According to PBE, a germanium substitutional in rhombohedral Sb [R-3m] (12.5% Ge) has a lattice constant a of 4.256 Å, a lattice constant c of 11.77 Å, a mean distance from the doped site to its 3 nearest neighbours of 2.799 Å and a change in volume per atom of -3.148 %.

According to r2SCAN, a sulfur-for-boron substitution in AlB2-type B2Y (1 in 16) has a lattice constant a of 3.305 Å, a lattice constant c of 3.912 Å, a mean distance from the doped site to its 3 nearest neighbours of 2.143 Å and a change in volume per atom of 1.569 %.

According to PBE+D3(BJ), As substituting for Se (next to 3 W) in WMoSe4 [P-6m2] (1 in 16) has a lattice constant a of 3.286 Å, a lattice constant c of 12.55 Å, a mean distance from the doped site to its 3 nearest neighbours of 2.530 Å and a change in volume per atom of -0.941 %.

At the r2SCAN level, a barium-for-strontium substitution in Pd5Sr [P6/mmm] (1 in 6) shows a lattice constant a of 5.438 Å, a lattice constant c of 4.393 Å, a mean distance from the doped site to its 18 nearest neighbours of 3.398 Å and a change in volume per atom of 0.657 %.

According to LDA, an antimony-for-germanium substitution in GeSi7 [R3m] (1 in 4) has a lattice constant a of 3.864 Å, a mean distance from the doped site to its 4 nearest neighbours of 2.547 Å and a change in volume per atom of 1.196 %.

At the PBEsol level, α-Ga2O3 [R-3c] shows a lattice constant a of 5.006 Å, a lattice constant c of 13.46 Å, a density of 6.396 g/cm³, a mean distance to the nearest neighbour of 1.933 Å and a shortest distance between two atoms of 1.933 Å. Measurements on it find a = 4.96, c = 13.42 Å (α, D5_1 type) and a density of 6.44 g/cm³ (corundum, calculated from unit cell).

At the LDA level, a magnesium-for-scandium substitution in InN2Sc [Pmmn] (12.5% Mg) shows a lattice constant a of 3.215 Å, a lattice constant b of 4.536 Å, a lattice constant c of 6.339 Å, a mean distance from the doped site to its 6 nearest neighbours of 2.257 Å and a change in volume per atom of -0.374 %.

At the PBEsol level, InP [I-4m2] (under +2% of biaxial strain in the (001) plane) shows a lattice constant a of 4.233 Å and a lattice constant c of 5.752 Å.

At the PBEsol level, a chromium-for-nickel substitution in NiO [R-3m] (1 in 14) shows a lattice constant a of 2.923 Å, a lattice constant c of 7.145 Å, a mean distance from the doped site to its 6 nearest neighbours of 2.009 Å and a change in volume per atom of 0.774 %.

At the PBE+D3(BJ) level, a zinc-for-gallium substitution (site 1 of 4) in Ga4SSe3 [P3m1] (1 in 16) shows a lattice constant a of 3.755 Å, a lattice constant c of 15.59 Å, a mean distance from the doped site to its 4 nearest neighbours of 2.431 Å and a change in volume per atom of -1.190 %.

At the PBEsol level, FK [Fm-3m] shows a lattice constant a of 5.292 Å. As measured, FK (Fm-3m) has a = 5.33 Å.

At the PBE level, In substituting for Sn in WSn3S8 [R-3m] (16.7% In) shows a lattice constant a of 7.519 Å, a lattice constant c of 17.92 Å, a mean distance from the doped site to its 6 nearest neighbours of 2.697 Å and a change in volume per atom of 0.961 %.